DFT results

| compound | system | functional | remark | work function [eV] |
|---|---|---|---|---|
| Ca3Ni4In4 | (001) film, about 8 Å thick (on the ordered crystal's own axes), with Tl for the outermost In | HSE06 | doubtful: this k-mesh is coarse for a metal | 3.91 |